DFT results

rhombohedral MgZr$_4$C$_3$ (magnesium zirconium carbide) (R$\bar{3}$m) / r²SCAN / magnetic moment: 0.00 μ_B/atom
rhombohedral CsRbNb$_2$O$_6$ (cesium rubidium niobium oxide) (R3m) / r²SCAN / formation energy per atom: -2.62 eV per atom
Li2MgBr4 (I-42m) / r²SCAN+rVV10 / formation energy per atom: -1.67 eV per atom
T2 phase W$_5$SiB$_2$, wavelength: 633, thickness: 10 / PBEsol / lowest plasma energy ħω_p over all polarisations: 5.09 eV / ratio of the second-largest to the largest principal plasma energy: 0.97 / 633 nm reflectivity: 67 % / −Re(ε)/Im(ε) at a wavelength of 633 nm: 0.57 / L*: 82 / color coordinate a*: 3